Relaxed structures from a DFT study of Ca on Ga's site at the threading screw (c-type) dislocation in GaN (P63mc)

They can include metastable forms and reference structures, such as a clean host or a free molecule. Learned potentials proposed many of the starting structures, and made any amorphous part.

The defect in the dipole's cell (CaGa335N336, charge -1), relaxed in r2SCAN:
672
Lattice="17.5781 -19.2567 2.5678 20.6375 19.2567 -2.5087 0 0 10.3674" pbc="T T T"
N 15.402 13.257 -1.385
N 16.977 10.518 -1.337
N 23.314 10.565 -1.298
N 24.896 13.329 -1.285
N 20.141 10.552 -1.238
N 18.55 13.313 -1.182
N 21.723 13.325 -1.154
N 23.295 16.093 -0.983
Ga 13.749 8.693 -0.922
Ga 26.522 8.728 -0.882
N 20.125 16.086 -0.937
Ga 15.354 11.433 -0.798
Ga 15.344 5.946 -0.659
Ga 24.921 5.989 -0.674
Ga 16.945 8.695 -0.682
Ga 23.329 8.729 -0.663
Ga 24.925 11.477 -0.726
Ga 20.135 8.718 -0.594
Ga 18.534 11.461 -0.615
Ga 21.729 11.472 -0.592
Ga 16.928 14.214 -0.572
Ga 18.542 5.961 -0.508
Ga 21.732 5.979 -0.51
Ga 20.124 14.215 -0.452
Ga 23.32 14.222 -0.503
Ga 16.951 3.212 -0.327
Ga 20.141 3.226 -0.278
Ga 23.323 3.245 -0.343
N 4.247 3.238 -0.247
Ga 18.519 16.96 -0.228
Ga 21.705 16.965 -0.215
Ga 12.195 0.461 0.021
Ga 15.382 0.467 -0.008
Ga 18.564 0.472 0.003
Ga 21.731 0.486 0.009
Ga 24.87 0.513 -0.013
N 32.799 3.211 0.021
N 7.493 3.226 0.06
N 9.261 0.386 0.236
Ga 2.63 2.287 0.238
Ga 23.341 -2.263 0.372
Ga 5.825 2.284 0.357
Ga 34.45 2.261 0.401
Ga 13.822 -2.283 0.483
N 9.052 5.943 0.498
N 31.228 5.967 0.488
Ga 26.483 -2.282 0.565
Ga 24.973 -5.031 0.749
Ga 31.231 2.252 0.687
N 29.559 3.214 0.664
N 10.621 8.696 0.686
N 29.657 8.734 0.743
N 8.947 -3.146 0.78
N 10.737 3.209 0.807
N 7.43 -5.925 0.925
Ga 12.243 -5.023 0.911
Ga 10.633 -2.244 0.941
Ga 9.048 2.383 0.873
Ga 7.393 5.029 0.871
Ga 32.869 5.017 0.867
N 28.062 5.972 0.937
N 12.221 5.938 0.968
N 13.794 8.69 1.034
Ga 10.65 -7.77 1.147
Ga 28.113 -5.023 1.131
N 31.515 -3.259 1.141
Ga 8.987 7.776 1.142
N 26.485 8.736 1.074
N 15.396 11.432 1.156
N 24.899 11.498 1.229
N 5.814 -3.164 1.321
Ca 29.616 -2.01 1.328
N 26.46 3.209 1.337
Ga 29.709 5.022 1.33
N 15.371 5.916 1.297
N 24.893 5.97 1.281
N 16.966 8.682 1.272
N 23.31 8.728 1.291
N 18.554 11.464 1.339
Ga 29.739 -7.791 1.426
Ga 9.063 -4.984 1.367
N 13.798 3.133 1.437
Ga 10.582 5.021 1.388
N 18.55 5.931 1.447
N 21.725 5.952 1.445
N 20.137 8.708 1.359
N 21.725 11.483 1.362
N 16.982 14.228 1.386
Ga 7.478 -7.771 1.504
N 34.543 -3.16 1.537
Ga 12.164 7.783 1.53
N 20.14 14.238 1.502
N 23.31 14.253 1.452
N 16.969 3.164 1.63
N 23.321 3.19 1.614
Ga 28.114 7.806 1.553
Ga 13.758 10.534 1.64
Ga 31.351 -5.043 1.681
N 7.161 -0.373 1.667
N 28.232 0.414 1.745
N 20.148 3.18 1.678
Ga 26.522 10.568 1.722
N 18.56 17 1.726
N 21.718 17.003 1.739
Ga 5.875 -5.031 1.79
N 4.163 -0.391 1.812
Ga 26.519 5.075 1.821
Ga 15.347 7.78 1.837
Ga 15.372 13.256 1.84
Ga 7.396 -2.254 1.893
N 1.022 -0.408 1.863
N 36.066 -0.404 1.936
N 32.852 -0.346 1.9
N 15.411 0.393 1.948
N 24.97 0.425 1.95
Ga 28.08 2.33 1.856
Ga 13.751 5.025 1.866
Ga 24.926 7.819 1.853
Ga 16.951 10.524 1.894
Ga 23.331 10.564 1.932
Ga 24.928 13.319 1.943
N 12.249 0.287 1.976
N 18.585 0.418 1.959
N 21.769 0.428 1.967
Ga 18.544 7.789 1.999
Ga 21.736 7.808 2.004
Ga 20.137 10.549 1.992
Ga 18.539 13.29 2.046
Ga 12.228 2.217 2.053
Ga 16.949 5.04 2.097
Ga 23.334 5.064 2.085
Ga 21.731 13.304 2.075
Ga 4.248 -2.28 2.194
Ga 32.879 -2.303 2.157
N 29.604 0.036 2.214
N 2.62 2.35 2.194
Ga 20.144 5.051 2.163
Ga 23.322 16.057 2.244
N 15.394 -16.028 2.319
N 18.609 -16.023 2.258
N 17.014 -2.337 2.277
N 20.205 -2.325 2.256
N 23.412 -2.318 2.333
Ga 8.804 0.342 2.311
Ga 15.379 2.287 2.317
Ga 24.931 2.321 2.282
N 5.804 2.377 2.306
Ga 20.13 16.043 2.291
N 13.835 -2.362 2.434
Ga 18.562 2.3 2.396
Ga 21.748 2.31 2.394
N 34.454 2.357 2.361
N 17.002 -13.289 2.51
N 20.212 -13.286 2.513
N 18.613 -5.071 2.48
N 21.813 -5.063 2.521
N 18.609 -10.549 2.607
N 17.012 -7.812 2.63
N 20.213 -7.808 2.611
N 15.418 -5.08 2.585
N 26.676 -2.325 2.556
Ga 2.598 0.461 2.596
Ga 5.715 0.472 2.589
N 13.79 -13.29 2.666
N 23.424 -13.294 2.69
N 15.405 -10.551 2.69
N 21.816 -10.548 2.68
N 23.416 -7.803 2.742
N 25.017 -5.05 2.708
Ga 17.005 -0.453 2.698
Ga 20.183 -0.445 2.698
Ga 23.374 -0.43 2.722
Ga 26.585 -0.422 2.739
Ga 34.47 0.445 2.702
Ga 37.651 0.454 2.678
Ga 31.375 0.672 2.744
N 31.269 2.556 2.673
Ga 17.011 -16.975 2.812
N 13.813 -7.815 2.799
Ga 13.844 -0.46 2.753
N 8.963 2.268 2.829
N 7.422 5.056 2.825
N 32.869 5.125 2.82
N 25.016 -10.558 2.908
N 12.2 -10.536 2.918
N 12.232 -5.091 2.863
N 10.679 -2.422 2.9
N 26.606 -7.807 3.017
Ga 18.616 -3.201 2.974
Ga 21.808 -3.189 3.004
Ga 4.201 3.21 2.979
Ga 15.416 -14.228 3.137
Ga 18.607 -14.222 3.065
Ga 21.792 -14.222 3.149
N 10.61 -7.77 3.104
N 28.219 -5.053 3.111
Ga 15.443 -3.21 3.066
Ga 10.716 -0.536 3.108
N 9.033 7.76 3.1
Ga 17.017 -11.471 3.242
Ga 20.203 -11.466 3.239
Ga 17.029 -5.96 3.202
Ga 20.213 -5.951 3.174
Ga 25.031 -3.163 3.158
Ga 15.432 -8.719 3.345
Ga 18.616 -8.712 3.255
Ga 21.801 -8.706 3.315
Ga 23.401 -5.939 3.291
N 9.01 -4.991 3.328
Ga 7.376 3.177 3.272
Ga 32.916 3.253 3.259
N 10.628 4.966 3.35
N 29.633 5.062 3.287
Ga 13.828 -11.47 3.396
Ga 23.385 -11.47 3.398
N 29.791 -7.808 3.385
Ga 13.854 -5.974 3.386
Ga 12.302 -3.241 3.366
Ga 24.979 -8.713 3.524
N 7.434 -7.753 3.461
N 12.207 7.745 3.489
N 28.067 7.807 3.509
Ga 12.24 -8.705 3.576
Ga 26.574 -5.946 3.569
N 31.433 -5.083 3.639
N 29.991 -2.413 3.571
N 13.797 10.518 3.596
Ga 10.65 -11.468 3.691
Ga 10.655 -5.934 3.731
N 5.845 -4.98 3.748
Ga 28.288 -3.227 3.706
Ga 8.98 5.922 3.723
Ga 31.295 5.957 3.712
N 26.488 10.57 3.677
N 27.965 2.295 3.803
N 13.797 4.982 3.824
N 26.458 5.06 3.776
N 15.38 7.758 3.793
N 24.894 7.812 3.807
N 16.972 10.529 3.847
N 15.392 13.292 3.793
Ga 9.064 -8.694 3.908
Ga 28.155 -8.715 3.853
N 7.429 -2.172 3.852
Ga 29.649 3.228 3.883
Ga 10.575 8.696 3.913
N 20.14 10.553 3.945
N 23.312 10.566 3.886
N 24.896 13.331 3.898
Ga 29.767 -5.969 4.003
Ga 9.079 -3.166 3.984
N 12.242 2.174 3.998
Ga 10.565 3.136 4
N 23.304 5.044 4.039
N 18.555 7.777 3.951
N 21.725 7.797 3.957
Ga 29.703 8.724 3.97
N 18.549 13.313 4.002
N 21.722 13.325 4.03
N 4.256 -2.233 4.15
N 33.011 -2.249 4.116
Ga 29.752 -0.636 4.133
N 16.967 5.009 4.051
N 20.139 5.027 4.116
Ga 7.478 -5.93 4.152
N 24.874 2.29 4.234
Ga 12.155 5.929 4.195
Ga 28.108 5.98 4.167
N 20.119 16.084 4.247
N 23.293 16.093 4.201
N 15.382 2.245 4.27
N 18.557 2.265 4.35
N 21.725 2.277 4.347
Ga 13.752 8.695 4.263
Ga 26.521 8.732 4.302
Ga 31.408 -3.287 4.413
Ga 15.349 11.45 4.383
Ga 5.896 -3.177 4.546
N 2.646 0.501 4.549
N 5.848 0.533 4.521
Ga 15.345 5.948 4.524
Ga 24.919 5.994 4.511
Ga 16.942 8.701 4.501
Ga 23.327 8.731 4.522
Ga 24.924 11.478 4.458
N 37.678 0.495 4.632
Ga 26.507 3.266 4.57
Ga 20.134 8.719 4.59
Ga 18.535 11.461 4.57
Ga 21.729 11.472 4.593
Ga 16.932 14.21 4.621
N 13.775 -0.509 4.709
N 16.975 -0.491 4.653
N 20.155 -0.482 4.652
N 23.309 -0.476 4.675
N 26.393 -0.482 4.698
N 31.347 0.481 4.687
N 34.509 0.495 4.656
Ga 13.743 3.198 4.66
Ga 18.541 5.963 4.676
Ga 21.731 5.98 4.674
Ga 20.124 14.213 4.732
Ga 23.319 14.222 4.682
N 17.011 -16.914 4.769
Ga 34.529 -3.224 4.752
Ga 23.324 3.245 4.841
N 18.597 -3.226 4.928
Ga 7.504 -0.405 4.906
Ga 28.001 0.511 4.924
N 4.248 3.237 4.936
Ga 16.952 3.212 4.857
Ga 20.143 3.225 4.906
N 18.607 -14.174 5.019
N 15.391 -3.231 5.023
N 21.8 -3.224 4.959
Ga 4.256 -0.451 5.045
Ga 18.514 16.955 4.957
Ga 21.701 16.964 4.969
N 15.412 -14.173 5.092
N 21.801 -14.17 5.102
N 20.212 -5.964 5.129
N 25.013 -3.223 5.119
Ga 1.056 -0.461 5.091
Ga 32.902 -0.494 5.089
N 10.463 -0.407 5.089
N 17.01 -11.439 5.195
N 20.21 -11.439 5.192
N 18.611 -8.702 5.208
N 17.006 -5.965 5.156
N 23.42 -5.967 5.248
Ga 36.088 -0.473 5.159
Ga 12.196 0.461 5.204
Ga 15.383 0.467 5.175
Ga 18.567 0.47 5.186
Ga 21.737 0.483 5.194
Ga 24.879 0.514 5.171
N 7.493 3.225 5.243
N 32.834 3.236 5.216
N 13.813 -11.424 5.35
N 15.408 -8.698 5.299
N 21.815 -8.707 5.269
N 13.797 -5.96 5.342
N 12.166 -3.205 5.33
N 23.41 -11.455 5.352
N 9.261 0.386 5.42
Ga 2.632 2.286 5.422
Ga 15.424 -16.056 5.545
Ga 18.603 -16.05 5.486
N 12.201 -8.695 5.533
N 25.014 -8.728 5.479
N 26.616 -5.978 5.526
Ga 17.007 -2.284 5.505
Ga 20.195 -2.279 5.482
Ga 23.385 -2.267 5.546
Ga 5.826 2.283 5.54
N 10.61 -11.45 5.648
Ga 34.467 2.263 5.586
Ga 17.017 -13.299 5.739
Ga 20.196 -13.296 5.742
N 10.591 -5.932 5.69
Ga 18.614 -5.034 5.71
Ga 21.803 -5.03 5.75
N 28.24 -3.2 5.667
Ga 13.825 -2.283 5.666
N 9.051 5.941 5.682
N 31.236 5.971 5.672
Ga 18.611 -10.543 5.837
N 28.203 -8.737 5.81
Ga 20.208 -7.787 5.84
Ga 15.428 -5.037 5.815
Ga 26.561 -2.248 5.77
Ga 31.271 2.237 5.831
N 29.596 3.211 5.838
Ga 13.848 -13.279 5.895
Ga 23.377 -13.305 5.916
Ga 15.431 -10.538 5.92
Ga 21.795 -10.544 5.908
N 9.021 -8.693 5.864
Ga 17.023 -7.787 5.861
Ga 24.988 -5.023 5.94
N 10.62 8.691 5.869
N 29.658 8.733 5.927
Ga 13.835 -7.788 6.029
Ga 23.394 -7.788 5.97
N 29.813 -5.972 5.959
N 8.947 -3.145 5.964
N 10.737 3.208 5.991
Ga 24.979 -10.559 6.135
Ga 12.241 -10.539 6.145
N 7.43 -5.923 6.109
Ga 12.244 -5.022 6.095
Ga 10.633 -2.243 6.124
Ga 9.049 2.382 6.056
Ga 7.392 5.027 6.055
Ga 32.879 5.025 6.051
N 28.069 5.967 6.123
Ga 26.569 -7.795 6.242
N 12.221 5.937 6.152
N 13.794 8.687 6.218
Ga 10.651 -7.768 6.331
Ga 28.156 -5.041 6.324
Ga 8.986 7.773 6.326
N 26.487 8.733 6.258
N 15.395 11.432 6.335
N 31.4 -3.175 6.357
N 24.9 11.497 6.413
N 5.814 -3.164 6.505
N 26.497 3.177 6.528
Ga 29.718 5.015 6.505
N 15.372 5.915 6.481
N 24.903 5.959 6.466
N 16.966 8.682 6.455
N 20.138 8.708 6.543
N 23.313 8.724 6.476
N 18.553 11.465 6.524
N 21.725 11.482 6.546
Ga 29.745 -7.794 6.616
Ga 9.063 -4.983 6.551
N 13.799 3.133 6.621
Ga 10.582 5.02 6.572
N 18.551 5.931 6.631
N 21.729 5.95 6.629
N 16.974 14.229 6.575
N 23.309 14.253 6.636
Ga 7.477 -7.769 6.688
N 34.528 -3.172 6.71
Ga 29.734 -2.239 6.699
Ga 12.164 7.781 6.714
Ga 28.116 7.801 6.736
N 20.137 14.238 6.686
N 16.97 3.164 6.814
N 23.33 3.187 6.797
Ga 13.758 10.53 6.824
Ga 31.334 -5.044 6.863
N 7.161 -0.372 6.851
N 28.228 0.355 6.904
N 20.151 3.18 6.862
Ga 26.523 10.566 6.905
N 18.548 16.996 6.909
N 21.714 17.003 6.922
Ga 5.875 -5.031 6.974
N 1.024 -0.41 7.047
N 4.163 -0.392 6.996
Ga 28.135 2.292 7.029
Ga 13.751 5.024 7.05
Ga 26.532 5.056 7.003
Ga 15.347 7.779 7.022
Ga 24.93 7.812 7.036
Ga 15.367 13.25 7.033
Ga 7.395 -2.253 7.077
N 32.895 -0.375 7.06
N 36.072 -0.411 7.119
N 15.411 0.393 7.131
N 18.584 0.419 7.142
N 24.97 0.417 7.135
Ga 16.95 10.524 7.078
Ga 23.332 10.561 7.116
Ga 24.927 13.319 7.126
N 29.533 -0.293 7.196
N 12.249 0.287 7.159
N 21.768 0.428 7.15
Ga 12.228 2.217 7.237
Ga 18.545 7.789 7.182
Ga 21.737 7.806 7.188
Ga 20.137 10.549 7.176
Ga 18.536 13.291 7.232
Ga 32.907 -2.296 7.348
Ga 16.95 5.04 7.281
Ga 20.145 5.051 7.347
Ga 23.338 5.061 7.269
Ga 21.73 13.304 7.26
N 18.614 -16.022 7.442
Ga 4.247 -2.28 7.378
N 20.2 -2.325 7.437
N 2.619 2.349 7.378
Ga 23.319 16.058 7.428
N 15.406 -16.023 7.502
N 17.012 -2.336 7.459
N 23.396 -2.323 7.504
Ga 8.804 0.342 7.495
Ga 15.38 2.287 7.5
Ga 24.94 2.314 7.464
N 34.45 2.341 7.547
N 5.803 2.377 7.489
Ga 20.123 16.044 7.475
N 13.835 -2.362 7.618
Ga 18.563 2.3 7.579
Ga 21.751 2.31 7.577
N 17.005 -13.286 7.694
N 20.213 -13.286 7.696
N 18.612 -5.071 7.664
N 21.809 -5.066 7.704
N 26.61 -2.339 7.736
N 18.609 -10.548 7.79
N 17.012 -7.811 7.814
N 20.212 -7.809 7.794
N 15.418 -5.08 7.768
Ga 2.598 0.46 7.781
Ga 5.715 0.472 7.773
N 31.241 2.42 7.832
N 13.8 -13.28 7.852
N 23.423 -13.297 7.873
N 21.814 -10.551 7.863
N 15.407 -10.547 7.874
N 23.411 -7.81 7.924
N 25.009 -5.064 7.895
Ga 13.844 -0.46 7.936
Ga 17.004 -0.453 7.882
Ga 20.181 -0.445 7.881
Ga 23.369 -0.434 7.903
Ga 26.574 -0.432 7.935
Ga 34.486 0.437 7.893
Ga 31.407 0.547 7.888
Ga 37.653 0.451 7.863
Ga 17.018 -16.974 7.996
N 13.813 -7.814 7.983
N 12.232 -5.09 8.047
N 8.963 2.267 8.013
N 7.42 5.054 8.008
N 32.851 5.082 8.007
N 25.013 -10.566 8.09
N 12.202 -10.534 8.102
N 10.678 -2.422 8.084
Ga 18.608 -14.222 8.249
N 26.596 -7.827 8.195
Ga 15.442 -3.21 8.25
Ga 18.612 -3.201 8.157
Ga 21.795 -3.192 8.185
Ga 4.2 3.209 8.163
Ga 15.421 -14.226 8.32
Ga 21.792 -14.224 8.332
N 10.61 -7.769 8.288
N 28.203 -5.134 8.255
Ga 24.979 -3.177 8.347
Ga 10.716 -0.536 8.292
N 9.03 7.756 8.284
Ga 17.018 -11.47 8.426
Ga 20.202 -11.467 8.423
Ga 18.615 -8.712 8.439
Ga 17.029 -5.96 8.386
Ga 20.21 -5.953 8.358
Ga 32.875 3.198 8.425
Ga 15.432 -8.717 8.529
Ga 21.797 -8.71 8.499
Ga 23.393 -5.949 8.477
N 9.01 -4.991 8.512
Ga 7.375 3.175 8.456
N 10.627 4.964 8.534
N 29.635 5.032 8.469
Ga 13.831 -11.465 8.581
Ga 23.382 -11.475 8.581
N 7.434 -7.753 8.645
N 29.79 -7.817 8.573
Ga 13.854 -5.973 8.57
Ga 12.301 -3.24 8.55
Ga 24.972 -8.725 8.708
N 29.902 -2.511 8.686
N 12.206 7.741 8.672
N 28.069 7.798 8.693
Ga 12.24 -8.704 8.76
Ga 26.559 -5.977 8.765
N 31.42 -5.103 8.807
Ga 28.126 -3.296 8.802
N 13.793 10.515 8.779
Ga 10.652 -11.467 8.874
Ga 10.655 -5.933 8.915
N 5.845 -4.98 8.932
Ga 8.979 5.919 8.906
Ga 31.29 5.943 8.897
N 26.489 10.566 8.861
Ga 28.151 -8.722 9.037
N 7.428 -2.172 9.036
N 27.958 2.248 8.988
N 13.797 4.98 9.007
N 26.461 5.047 8.957
N 15.379 7.756 8.977
N 24.896 7.807 8.99
Ga 9.064 -8.695 9.092
Ga 29.627 3.206 9.08
N 18.558 7.773 9.135
N 21.726 7.796 9.141
Ga 10.574 8.691 9.097
Ga 29.749 -5.977 9.199
Ga 9.079 -3.165 9.168
Ga 29.674 -0.686 9.162
N 12.241 2.173 9.182
Ga 10.564 3.134 9.184
N 16.967 5.009 9.235
N 23.304 5.042 9.222
Ga 29.703 8.719 9.154
Ga 7.477 -5.93 9.336
N 32.994 -2.252 9.283
N 4.254 -2.233 9.334
N 20.14 5.027 9.3
Ga 28.108 5.97 9.35
N 24.867 2.284 9.414
Ga 12.154 5.927 9.379
N 15.381 2.245 9.454
N 18.556 2.265 9.533
N 21.723 2.278 9.53
Ga 31.409 -3.323 9.602
Ga 5.894 -3.176 9.73
N 2.642 0.5 9.733
N 5.846 0.533 9.705
Ga 26.503 3.252 9.749
N 16.972 -0.491 9.836
N 20.15 -0.481 9.835
N 31.274 0.38 9.831
N 34.484 0.484 9.847
N 37.668 0.492 9.817
Ga 13.742 3.197 9.843
N 13.774 -0.509 9.893
N 23.3 -0.477 9.856
N 26.389 -0.482 9.895
N 17.008 -16.917 9.953
Ga 34.512 -3.222 9.95
N 18.586 -3.228 10.112
N 21.771 -3.227 10.141
Ga 7.503 -0.405 10.09
Ga 28.015 0.481 10.141
N 18.604 -14.176 10.203
N 15.387 -3.233 10.206
Ga 4.254 -0.45 10.229
N 15.407 -14.18 10.276
N 21.799 -14.172 10.285
N 17.002 -5.968 10.34
N 20.205 -5.968 10.313
N 24.923 -3.233 10.298
Ga 1.051 -0.461 10.276
Ga 32.872 -0.504 10.291
Ga 36.076 -0.475 10.346
N 10.462 -0.407 10.273
N 17.006 -11.443 10.379
N 20.206 -11.442 10.376
N 18.608 -8.705 10.392
N 23.403 -5.977 10.432
N 23.405 -11.461 10.535
N 13.806 -11.44 10.536
N 15.404 -8.704 10.483
N 21.809 -8.712 10.453
N 13.795 -5.963 10.527
N 12.165 -3.206 10.514
Ga 15.417 -16.061 10.729
Ga 18.6 -16.052 10.67
N 12.199 -8.7 10.717
N 25.001 -8.745 10.663
N 26.582 -6.022 10.718
N 27.985 -3.336 10.658
Ga 17.001 -2.284 10.689
Ga 20.179 -2.278 10.667
N 10.608 -11.462 10.832
Ga 17.012 -13.303 10.923
Ga 20.193 -13.298 10.925
N 10.59 -5.934 10.874
Ga 18.609 -5.035 10.894
Ga 21.794 -5.032 10.933
Ga 18.608 -10.545 11.021
N 9.021 -8.698 11.048
N 28.198 -8.746 10.994
Ga 17.019 -7.791 11.045
Ga 20.204 -7.789 11.024
Ga 15.425 -5.038 10.999
Ga 13.834 -13.301 11.077
Ga 23.374 -13.309 11.1
Ga 15.425 -10.546 11.103
Ga 21.792 -10.547 11.092
Ga 13.833 -7.791 11.213
Ga 23.389 -7.794 11.153
N 29.786 -5.966 11.156
Ga 24.974 -10.569 11.319
Ga 12.238 -10.545 11.329
Ga 26.556 -7.815 11.428
